First-principles data

The (110) face of tetragonal Ru$_{2}$Al$_{3}$ (space group No. 139) (8.7-Å-thick slab) was studied in LDA, where its calculated energy band gap equals 0.00 eV.
Al$_\text{Ge}$ (next to 6 Cu and 3 Rh) in hexagonal CuRhGe (space group No. 189) (substituted fraction x = 1/9) was studied in AM05 (remark: doubtful: it includes the strain energy of another functional's geometry), where its substitution energy E$_{sub}$ equals -0.39 eV.
Si$_\text{Ge}^{0}$ in tetragonal Si$_{5}$CGe$_{4}$ (space group No. 82) (40-site supercell, all Δμ = 0 relative to the elemental phases) was studied in r2SCAN, where its formation energy equals -0.04 eV.
Mn substituting for V (site 1 of 3) in V3RuRh4 (space group Amm2) (1 in 12) was studied in r2SCAN (remark: doubtful: the cells may be in different spin or electronic states, so their differences needn't come from the stated change), where its DOS near E$_{F}$ (about ±0.4 eV) equals 0.813 states/eV per atom and its net spin magnetic moment per cell equals 9.679 μ_B.